Calculations on Cl at an interstitial site in amorphous In-Ga oxide (In:Ga = 3:1 at. ratio) (at a site where it rests at charge -1 as a chloride ion, with Cl bonded to In at 2.59 Å, In at 2.61 Å, In at 2.69 Å, In at 2.95 Å, Fermi level at the conduction band minimum, against ½Cl2) with HSE06 (remark: a learned potential made the glass; not checked against measurements; one site in one model; includes a lasting rearrangement of the glass) yield an E_f (q = -1) of -0.38 eV.
With ωB97M-V//ωB97X-D3(BJ), we obtain for the entrance-channel complex of the gas-phase SiCl3(CH2CH2CH3) + Si(O)(OSiH3)3 → SiCl3(CHCH2CH3) + Si(OH)(OSiH3)3 reaction (doublet; second reactant: a molecular model of a non-bridging oxygen, which is an Si-O radical; surface modeled: silica) (remark: not checked against measurements) an enthalpy relative to the separated reactants at 298 K of -26.8 kJ/mol.